{"compound": "PdGaAl", "space_group": "I4mm", "method": "DFT (r2SCAN)", "reflectance (450 nm) [%]": 56, "reflectance (550 nm) [%]": 55, "reflectance (633 nm) [%]": 57, "reflectance (650 nm) [%]": 58}
{"compound": "IrPtAl2", "space_group": "P4/mmm, no. 123", "method": "DFT (r2SCAN)", "reflectance (450 nm) [%]": 42, "reflectance (550 nm) [%]": 48, "reflectance (633 nm) [%]": 52, "reflectance (650 nm) [%]": 54}